Computed values

HSE06 gives H interstitial near the a-SiO2/β-Ga2O3(010) interface (distance to interface 2 = 1.6 Å, in a-SiO2, CN(O) = 1 at q = +1, CN(Ga) = 1 at q = -1) (remark: one site in one model; shallow levels aren't counted; its depth differs with its charge) a most stable charge state q with Fermi level at the valence-band maximum of β-Ga2O3 of 1 e and a ground-state charge q at the n-type limit (EF = CBM) of β-Ga2O3 of -1 e.